formula & symmetry & case & theory & remark & E$_f$ [eV] \\
\hline
half-Heusler NbIrGe & F$\bar{4}$3m & neutral antisite Ir on the Ge sublattice (IrGe), 48-atom host supercell, chemical potentials taken from the elemental phases & r²SCAN & - & 3.74 \\
PbSn$_2$Te$_3$ & Immm & neutral missing Te atom (VTe) (site 1 of 2), 30-atom host supercell, chemical potentials taken from the elemental phases & GGA-PBEsol & doubtful & 1.79 \\